When ordered CsI₀.₇₅Cl₀.₂₅ (Im3̄m, no. 229) is calculated with GGA-PBEsol, the CBM effective mass is 0.30 mₑ.
We ran LDA on sederholmite (NiSe) and found that its density of states N(E) averaged over approximately E_F ± 0.2 eV is 0.603 states/eV per atom and its average band velocity magnitude at E_F is 4.339 10⁵ m/s.